First-principles data

Formula & Space group & Case & Functional & Result \\
\hline
La$_2$Cu$_4$Ga$_3$Sn & C222, no. 21 & point defect Si$_\text{Ga}$ (5-fold site), 1 in 9 & PBEsol & cell length a 6.011 Å; b 6.018 Å; unit-cell edge length c 10.19 Å; average nearest-neighbor distance at the 5-coordinate dopant site 2.363 Å; change in cell volume per atom -0.635 % \\
TaWSe$_3$Te & P3m1, no. 156 & point defect Sb$_\text{Ta}$ (next to 3 Se and 3 Te), 1 in 8 & r2SCAN+rVV10 & cell length a 3.438 Å; unit-cell edge length c 26.71 Å; average nearest-neighbor distance at the 6-coordinate dopant site 2.866 Å; change in cell volume per atom 0.851 % \\